First-principles data

MnGaB (Cmmm) by r²SCAN => ρ 6.43 g/cm³, energy relative to the most stable decomposition products 86 meV atom⁻¹, N(EF) 0.27 per eV per atom
V3Ga2N (P4132, No. 213) by r²SCAN => ΔEf -0.69 eV per atom
TiPd2Al3 (P-3m1, No. 164) by r²SCAN => ρ 6.29 g/cm³, energy relative to the most stable decomposition products 96 meV atom⁻¹, cohesive energy 4.62 eV per atom, N(EF) 0.37 per eV per atom
Ra4Ta4O11 (P4/mmm), (100) surface by r²SCAN => surface energy γ 1.03 J/m^2
LiScO2 (I41/amd) by r²SCAN => ρ 3.44 g/cm³, energy relative to the most stable decomposition products -67 meV atom⁻¹, cohesive energy 6.07 eV per atom
Ti6NbRh5 (Immm) by r²SCAN => net magnetic moment μ 0.00 μ_B/atom
In2GeTe (I-42d) by HSE06 => calculated band gap Eg 0.50 eV
Nb3VO8 (Cm, No. 8) by HSE06 => net magnetic moment μ 0.00 μ_B/atom